transition-state theory on rev-vdW-DF2//r2SCAN+rVV10 predicts that the reaction [C4H9S]* + HfCl4 → Cl* + [C4H9S]HfCl3* at a full inhibitor layer of butanethiol (bound by BuSH + OH* → C4H9S* + H2O; 5.5 per nm²) on hydroxylated wz-ZnO(0001) slab with a bridging OH surface density of 5.6 nm⁻² (supercell area 1.44 nm², p_gas = 10 Pa) (remark: not checked against measurements; from a constrained structure, not a true saddle; in the adsorbed product the ligand only bridges to the surface; other bonds change too; the polar slab has an unscreened field; the top may be a constrained point on the way into the layer; the top of the way in, as none of the reaction's own was located; with estimated vibrations) has a log10(k_rev/s⁻¹) at 250 °C of 0.9.
transition-state theory on r2SCAN+rVV10 predicts that the reaction Hf(NMe2)4 → C8H23HfN4* + H* (by C-H scission; Hf(NMe2)4 = tetrakis(dimethylamido)hafnium) at a full inhibitor layer of butyltrihydroxysilane (bound by Si(nBu)(OH)3 → SiC4H11O3* + ½ H2; 5.4 per nm²) on bare Cu(111) (1.48 nm² cell, gas at 10 Pa) (remark: not checked against measurements; a surface atom is drawn up, over an unknown barrier; from a constrained structure, not a true saddle; the reference layer relaxed to a lower form; with estimated vibrations) has an Arrhenius activation energy for reaction from the adsorbed state (250 °C) of 3.25 eV, a log10 A (s⁻¹), reaction from the adsorbed state, 250 °C of 9.9, a decadic logarithm of the rate coefficient in s⁻¹ for reaction out of the adsorbed state at 250 °C of -21.4 and a log10 γ (γ = reaction probability per collision) at 250 °C of -36.3.
transition-state theory on optB88-vdW//r2SCAN+rVV10 predicts that Mo(CO)6 adsorbed on a full inhibitor layer of 1,3-dimethylimidazol-2-ylidene (bound by IMe → C5H7N2* + ½ H2; 3.4 per nm²), less one molecule per cell, on clean (100) surface of TiN (supercell area of 1.78 nm²) (remark: not checked against measurements; with estimated vibrations) has an Arrhenius desorption activation energy of the intact molecule at 250 °C of 1.09 eV, a log10 of the molecular desorption rate constant in s⁻¹ at 150 °C of 5.8, a log10 of the molecular desorption rate constant in s⁻¹ at 250 °C of 8.4 and a log10 of the molecular desorption rate constant in s⁻¹ at 350 °C of 10.0.
transition-state theory on rev-vdW-DF2//r2SCAN+rVV10 predicts that the reaction CoCp2 → C10H9Co* + H* (by C-H scission; CoCp2 = bis(cyclopentadienyl)cobalt) at a full inhibitor layer of acetic acid (bound by AcOH → C2H3O2* + ½ H2; 7.6 per nm²) on clean Ru(0001) surface (supercell area 1.57 nm², p_gas = 10 Pa) (remark: not checked against measurements; from a constrained structure, not a true saddle; the final products' energy is unknown; the inhibitors move aside, over an unknown barrier; with estimated vibrations) has a lg(r_net / s⁻¹) per site, competing pathways excluded, T = 150 °C of -63.2, a lg(r_net / s⁻¹) per site, competing pathways excluded, T = 250 °C of -51.2 and a lg(r_net / s⁻¹) per site, competing pathways excluded, T = 350 °C of -43.1.
transition-state theory on r2SCAN+rVV10 gives the reaction Hf(NMe2)4 → HfC8H24N4(H)* (in which the surface's O-H bond parts, with what it took from the surface in brackets; Hf(NMe2)4 = tetrakis(dimethylamido)hafnium) at a full inhibitor layer of 1-hexyne (bound by BuCCH + OH* → C6H9* + H2O; 5.0 per nm²), less one molecule per cell, on non-crystalline HfO2 with 6.7 surface OH groups per square nanometer (supercell area 1.19 nm², p_gas = 10 Pa) (remark: not checked against measurements; from a constrained structure, not a true saddle; one patch of a glass that a learned potential made; the top may be a constrained point on the way into the layer; with estimated vibrations) an Arrhenius activation energy for reaction from the adsorbed state (250 °C) of 0.31 eV, a log10 A (s⁻¹), reaction from the adsorbed state, 250 °C of 7.5, a decadic logarithm of the rate coefficient in s⁻¹ for reaction out of the adsorbed state at 250 °C of 4.5, a log10(k_rev/s⁻¹) at 250 °C of 9.3 and a lg(rf / s⁻¹) per site, reverse reaction excluded, T = 250 °C of -3.6.
transition-state theory on optB88-vdW//r2SCAN+rVV10 predicts that the reaction Ru(EtCp)(C7H8)* + H2 → RuH(C7H8)* + EtCpH on wurtzite CoO(0001) with 5.7 bridging OH per nm² (a model of cobalt's native oxide), carrying the product of Ru(EtCp)2 → C14H17Ru* + H* (by C-H scission, and then H2O leaves to the gas, taking the surface's OH with it) (supercell area 1.40 nm², p_gas = 10 Pa) (remark: not checked against measurements; other bonds change too; the precursor's own reaction is doubtful; this method nearly closes the oxide's gap) has an Ea,des of the gaseous product at 250 °C (Arrhenius) of 0.89 eV and a lg(k_des/s⁻¹) for gaseous product desorption, T = 250 °C of 9.0.
transition-state theory on r2SCAN+rVV10 gives the reaction Ru(EtCp)2 → C14H17Ru* + H* (by C-H scission; Ru(EtCp)2 = bis(ethylcyclopentadienyl)ruthenium) at a full inhibitor layer of aniline (bound by aniline + OH* → C6H6N* + H2O; 2.7 per nm²), less one molecule per cell, on amorphous MoO3, OH coverage 4.1 nm⁻² (native MoOx model) (supercell area 1.46 nm², p_gas = 10 Pa) (remark: not checked against measurements; from a constrained structure, not a true saddle; one patch of a glass that a learned potential made; with estimated vibrations) a log10 A (s⁻¹), reaction from the adsorbed state, 250 °C of 13.6 and a decadic logarithm of the rate coefficient in s⁻¹ for reaction out of the adsorbed state at 250 °C of 2.0.
r2SCAN+rVV10 predicts that the reaction O-[C4H12NSi]* + MoCl5 → O-MoCl4* + [C4H12NSi]Cl at a full inhibitor layer of bis(dimethylamino)dimethylsilane (bound by SiMe2(NMe2)2 + H* → SiC4H12N* + C2H7N; 2.0 per nm²) on β-Si3N4(0001) slab carrying 6.0 OH and 6.0 NH surface groups per nm² (supercell area of 1.50 nm²) (remark: an unconfirmed saddle; the slab has a lower form) has a Bader atomic charge of the O atom taking part in the reaction, at the transition state of -1.53 e, a Bader atomic charge of the Si atom taking part in the reaction, at the transition state of 2.91 e and a Bader atomic charge of the Mo atom taking part in the reaction, at the transition state of 1.92 e.
transition-state theory on optB88-vdW//r2SCAN+rVV10 predicts that tricarbonyl(trimethylenemethane)ruthenium adsorbed on a full inhibitor layer of butylphosphonic acid (bound by BuPO3H2 + OH* → PC4H10O3* + H2O; 4.7 per nm²) on non-crystalline Ta2O5 with 4.7 surface OH groups per square nanometer (supercell area of 1.27 nm²) (remark: not checked against measurements; one patch of a glass that a learned potential made; the slab has a lower form; with estimated vibrations) has a log10 of the molecular desorption rate constant in s⁻¹ at 150 °C of 10.3, a log10 of the molecular desorption rate constant in s⁻¹ at 250 °C of 11.7 and a log10 of the molecular desorption rate constant in s⁻¹ at 350 °C of 12.6.
rev-vdW-DF2//r2SCAN+rVV10 gives MoCl5 adsorbed on (101)-oriented α-cristobalite SiO2 capped with 4.9 Cl atoms per nm² of surface (supercell area of 1.63 nm²) (remark: not checked against measurements) an E_ads of the molecule (negative = bound) of -0.32 eV.
transition-state theory on rev-vdW-DF2//r2SCAN+rVV10 gives MoO2Br2 adsorbed on a full inhibitor layer of (dimethylamino)trimethylsilane (bound by SiMe3(NMe2) → SiC5H14N* + ½ H2; 2.0 per nm²), less one molecule per cell, on clean W(110) surface (supercell area 1.48 nm², p_gas = 10 Pa) (remark: not checked against measurements; with estimated vibrations) a lg θeq for molecular adsorption at 400 °C, with no reactions considered of 0.0.
transition-state theory on optB88-vdW//r2SCAN+rVV10 gives the reaction Ta(NtBu)(NMe2)3 → Ta(NtBu)(NMe2)2* + NMe2* (Ta(NtBu)(NMe2)3 = (tert-butylimido)tris(dimethylamido)tantalum) at a full inhibitor layer of (dimethylamino)trimethylsilane (bound by SiMe3(NMe2) → SiC5H14N* + ½ H2; 2.0 per nm²) on clean Mo(110) surface (supercell area 1.54 nm², p_gas = 10 Pa) (remark: not checked against measurements; from a constrained structure, not a true saddle; the inhibitors move aside, over an unknown barrier; the product can fall back, so it assumes a further step that takes 1 s; with estimated vibrations) a lg(r_net / s⁻¹) per site, competing pathways excluded, T = 150 °C of -30.9, a lg(r_net / s⁻¹) per site, competing pathways excluded, T = 250 °C of -28.6 and a lg(r_net / s⁻¹) per site, competing pathways excluded, T = 350 °C of -27.0.